Calculated properties

| formula | case | method | remark | result |
|---|---|---|---|---|
| diamond(111), with one H on each top C atom | band of the bend of CH bonded to three C (mixed with the motion of the slab's own bonds; 10 modes per cell) at the reacting site before the step C-H* + Hf(NMe2)4 → C-Hf(NMe2)3* + HNMe2, 0.9 nm² cell | DFT (PBEsol) | not checked against measurements; rough, from few k-points | IIR per cell (in-plane, x + y) 3.0 km/mol |
| a-Al2O3-coated a-SiO2 | Al atom (bonded to 3 O at 1.74 to 1.82 Å and 2 Al at 2.54 to 2.84 Å; 1.5 Å from the defect's centre; 4.3 Å into the amorphous Al2O3 from the interface) at an O vacancy (charge 0; 3.7 Å into the amorphous Al2O3 from the interface) in a stack | r2SCAN ΔSCF on HSE06 geometries | atoms' shifts narrowly missed their lab check; one small model of the interface; the frozen core made Al's shifts 12% off in test molecules | Al 2p binding energy shift with respect to the same atom without the defect -0.66 eV |
| amorphous In-Ga-Zn oxide (In:Ga:Zn = 1:2:1) | O atom (bonded to 2 Ga and 1 Zn; 2.96 Å from the defect) at an O vacancy (charge 0; the missing O was bonded to 1 In and 2 Zn; nearest metals Zn at 1.6 Å, In at 1.6 Å, Zn at 1.9 Å, Ga at 3.4 Å and Ga at 3.6 Å) | r2SCAN meta-GGA | not checked against measurements; a learned potential made the glass; with the core hole its sign may differ | initial-state O 1s core-level shift (CLS) from the mean O binding energy in the defect-free film 0.70 eV; initial-state contribution to the O 1s binding energy shift, referenced to the same atom with no defect present -0.03 eV |
| amorphous In-Ga-Zn oxide (In:Ga:Zn = 3:1:2) | In atom (bonded to 6 O; to 5 O without the defect; 3.61 Å from the defect) at an O vacancy (charge +2; the missing O was bonded to 1 In, 1 Ga and 1 Zn; nearest metals Zn at 1.8 Å, Ga at 2.0 Å, In at 2.6 Å, In at 3.3 Å and In at 3.4 Å) | LAK on r2SCAN geometries | such values missed their lab check, which had only other elements; a learned potential made the glass; the structure isn't a minimum in HSE06 | quadrupole coupling constant C_Q of ¹¹⁵In -249 MHz |
| lone Sn adatom at a square-microfaceted A step on Rh(111) | - | r2SCAN+rVV10 | this method missed its lab check on metal adatoms; the slab's magnetism may be an artefact | adatom adsorption energy at the lower step edge, referenced to the isolated atom (negative if bound) -6.018 eV |
| a-SiO2 (4.1 F/nm²) | C atom (bonded to 3 H and C; one of 6 alike) of intact adsorbed Mo(NtBu)2(NMe2)2, coverage 0.69 per nm² | PBEsol ΔSCF on r2SCAN+rVV10 geometries | not checked against measurements; one small patch, and a learned potential made the glass; the surface is metastable, as it has a lower form | core-level C 1s binding-energy shift (relative to C bonded to 3 H and C in gaseous Mo(NtBu)2(NMe2)2) 0.72 eV |
| amorphous Si3N4 slab bearing 4.3 NH2 and 4.3 NH per square nanometer of surface | band of the Si-N stretch of NH2 bonded to Si (mixed with the motion of the slab's own bonds; 4 modes per cell) at the reacting site before the step N-H* + HfCl4 → N-HfCl3* + HCl, 1.2 nm² cell | DFT (PBEsol) | such values missed their lab check in r2SCAN+rVV10; one small patch, and a learned potential made the glass | harmonic freq. (intensity-weighted avg.) 781 1/cm |
| [Au(NO3)2(H2O)2]⁺ dissolved in water | square planar, singlet, ligand bound by 2 O; ligand, in any protonation state: nitrate | ωB97M-V/SMD//B3LYP-D4 with 12 explicit outer waters | - | total intrinsic atomic orbital (IAO) charge on the outer waters 0.61 e |